First-principles data

At the PBEsol level, Ta2WRh in Fm-3m shows a C44 of 108.7 GPa, a ν (Hill average) of 0.326, a speed of sound (longitudinal, polycrystalline) of 4.869 km/s, a vt (polycrystal) of 2.475 km/s and a ΘD (elastic) of 327.3 K.

At the PBEsol level, Ga4P2BiSb in P-4m2, no. 115 shows a C44 of 38.87 GPa, a ν (Hill average) of 0.273, a speed of sound (longitudinal, polycrystalline) of 4.287 km/s, a vt (polycrystal) of 2.395 km/s and a ΘD (elastic) of 272.5 K.

According to PBEsol, Hg3S2Se in R3m has a C44 of 12.73 GPa, a ν (Hill average) of 0.378, a speed of sound (longitudinal, polycrystalline) of 3.135 km/s, a vt (polycrystal) of 1.387 km/s and a ΘD (elastic) of 156.3 K.

At the SevenNet-0 (machine-learned potential) level, TaSiC2 in R3m, no. 160 shows a C44 of 58.08 GPa, a ν (Hill average) of 0.341, a speed of sound (longitudinal, polycrystalline) of 6.042 km/s, a vt (polycrystal) of 2.971 km/s and a ΘD (elastic) of 431.4 K.

At the PBEsol level, LiRuPdIn in F-43m, no. 216 shows a C44 of 70.65 GPa, a ν (Hill average) of 0.343, a speed of sound (longitudinal, polycrystalline) of 4.655 km/s, a vt (polycrystal) of 2.274 km/s and a ΘD (elastic) of 309.4 K.

At the Stillinger-Weber (force field) level, Cd2Hg5Te7 in R3m, no. 160 shows a C44 of 14.29 GPa, a ν (Hill average) of 0.333, a speed of sound (longitudinal, polycrystalline) of 2.922 km/s, a vt (polycrystal) of 1.461 km/s and a ΘD (elastic) of 150.9 K.

At the MACE-MPA-0+D3(BJ) (machine-learned potential) level, CdMg4S2Se3 in R3m shows a C44 of 13.57 GPa, a ν (Hill average) of 0.364, a speed of sound (longitudinal, polycrystalline) of 4.699 km/s, a vt (polycrystal) of 2.172 km/s and a ΘD (elastic) of 248.4 K.

According to MACE-MPA-0 (machine-learned potential), Sc2MnNi2Sn in P-3m1, no. 164 has a C44 of 37.63 GPa, a ν (Hill average) of 0.309, a speed of sound (longitudinal, polycrystalline) of 4.430 km/s, a vt (polycrystal) of 2.329 km/s and a ΘD (elastic) of 305.8 K.